Task: estimate the r²SCAN+D4 result for K2Ag2ThS4 [C2/m, #12] (remark: doubtful: it includes the strain energy of another functional's geometry).
Answer: formation energy per atom -1.42 eV per atom

Q: What does DFT-LDA give for Ta2O3 [C2/c, #15]?
A: The mean atomic volume is 11.0 Å3/atom.

Task: estimate the GGA-PBEsol result for LuCuGa [P63/mmc, #194].
Answer: DOS within ~0.2 eV of EF 0.517 states/eV per atom, arithmetic mean of the Voigt and Reuss shear moduli 59.86 GPa, Young's modulus (Voigt–Reuss–Hill average) 148.9 GPa, C11 206.2 GPa, C12 68.56 GPa and C13 58.80 GPa

Task: estimate the GGA-PBEsol result for Cs2LaBiTe4 [P2/m].
Answer: static dielectric constant 20.9

Task: estimate the HSE result for rubidium hexafluorophosphate [C2/m, #12].
Answer: calculated VBM–CBM gap 9.72 eV

Task: estimate the RPA@r²SCAN result for CaPtH4 [Immm].
Answer: formation energy per atom -0.46 eV per atom

Task: estimate the GGA-PBEsol result for TaIr [I41/amd, #141].
Answer: DOS within ~0.2 eV of EF 0.577 states/eV per atom, Fermi velocity averaged over the Fermi surface 4.751 10⁵ m/s, arithmetic mean of the Voigt and Reuss shear moduli 99.61 GPa, Young's modulus (Voigt–Reuss–Hill average) 268.8 GPa, C11 401.2 GPa and C12 299.7 GPa

Q: What does SCAN+rVV10 give for ScZrCo4 [F-43m, #216]?
A: The mean atomic volume is 12.9 Å3/atom.

Q: What does rigid-ion Morse (force field) give for Sr2Mg3O5 [Immm] (+0.8% uniaxial strain along [001])?
A: The mean atomic volume is 13.1 Å3/atom.

Q: What does GGA-PBEsol give for Ga2BiAsO8 [Cmmm, #65] (in the Ga2BiSbO8 lattice)?
A: The calculated VBM–CBM gap is 0.00 eV.

Task: estimate the r²SCAN+SOC result for CaAuLi [Imm2, #44] (pressurized to 6 GPa).
Answer: DOS within ~0.2 eV of EF 0.435 states/eV per atom

Task: estimate the HSE03 result for NiPtAs4 [P21/c, #14].
Answer: calculated VBM–CBM gap 0.00 eV